Calculated properties

Formula, System, Method, Remark, Result
the gas-phase reaction CoCp2 + C6H5OH → Co(OC6H5)Cp + CpH, "second reactant: a molecular model of a phenolic hydroxyl; surface modeled: an oxidised carbon mask, or a resist", PBE0-D3(BJ)//ωB97X-D3(BJ), "not checked against measurements; part of the path wasn't followed, so the barrier may be higher", H(TS) − H(separated reactants) at 298 K on the doublet (S = 1/2) surface 77.3 kJ/mol
MeCpPtMe3 + SiCl4 → MeCpPtMe2Cl + SiCl3CH3 exchange in the gas phase, -, PBE0-D3(BJ)//ωB97X-D3(BJ), "not checked against measurements; part of the path wasn't followed, so the barrier may be higher", activation enthalpy ΔH‡ at 298 K for the singlet pathway from isolated reactants 163.7 kJ/mol
gas-phase reaction of Rh(hfac)(CO)2 with SiH2Cl2 to give RhH(SiHCl2)(hfac)(CO)2, hfac: hexafluoroacetylacetonate, r2SCAN-D4//ωB97X-D3(BJ), the same calculation in ωB97M-V missed its lab check on activation energies, activation enthalpy ΔH‡ at 298 K for the singlet pathway from isolated reactants 38.3 kJ/mol
exchange reaction YCl3(g) + SiH2I2(g) → YCl2I(g) + SiH2ClI(g), -, PW6B95-D3(BJ)//ωB97X-D3(BJ), not checked against measurements, activation enthalpy ΔH‡ at 298 K for the singlet pathway from isolated reactants 1.2 kJ/mol
the gas-phase silylation WO2Cl2 + Si2Cl6 → WO2(SiCl3)Cl + SiCl4, -, r2SCAN-D4//ωB97X-D3(BJ), not checked against measurements, activation enthalpy ΔH‡ at 298 K for the singlet pathway from isolated reactants 229.2 kJ/mol
gas-phase reaction MoCl2F2 + HF → MoClF3 + HCl, -, CCSD(T)//ωB97X-D3(BJ), "the same calculation in ωB97M-V missed its lab check on activation energies; its basis overbinds saddles with such heavy atoms, so the barrier is probably too low", ΔH‡(298 K) relative to separated reactants on the triplet surface 40.8 kJ/mol
VOCl3(g) + HN(CH3)2(g) → VO(N(CH3)2)Cl2(g) + HCl(g), -, CCSD(T)//ωB97X-D3(BJ), "the same calculation in ωB97M-V missed its lab check on activation energies; its basis overbinds saddles with such heavy atoms, so the barrier is probably too low", activation enthalpy ΔH‡ at 298 K for the singlet pathway from isolated reactants 31.9 kJ/mol
exchange reaction GeH4(g) + SiH2I2(g) → GeH3I(g) + SiH3I(g), -, r2SCAN-D4//ωB97X-D3(BJ), not checked against measurements, activation enthalpy ΔH‡ at 298 K for the singlet pathway from isolated reactants 164.2 kJ/mol
gas-phase reaction WCl5 + PH3 → W(PH2)Cl4 + HCl, -, PBE0-D3(BJ)//ωB97X-D3(BJ), the same calculation in ωB97M-V missed its lab check on activation energies; strong spin-orbit coupling is left out, H(TS) − H(separated reactants) at 298 K on the doublet (S = 1/2) surface 49.9 kJ/mol
the gas-phase addition RuOF4 + SiH2Cl2 → Ru(SiH2ClO)ClF4, -, r2SCAN-D4//ωB97X-D3(BJ), "not checked against measurements; spin-contaminated; part of the path wasn't followed, so the barrier may be higher", activation enthalpy ΔH‡ at 298 K for the singlet pathway from isolated reactants 96.9 kJ/mol
gas-phase reaction SiClF2CH3 + HF → SiClF3 + CH4, -, r2SCAN-D4//ωB97X-D3(BJ), the same calculation in ωB97M-V missed its lab check on activation energies, activation enthalpy ΔH‡ at 298 K for the singlet pathway from isolated reactants 128.0 kJ/mol
gas-phase protonolysis CpIn + CH3OH → In(CH3O) + CpH, -, r2SCAN-D4//ωB97X-D3(BJ), the same calculation in ωB97M-V missed its lab check on activation energies; the saddle lies below the separated products, activation enthalpy ΔH‡ at 298 K for the singlet pathway from isolated reactants 37.5 kJ/mol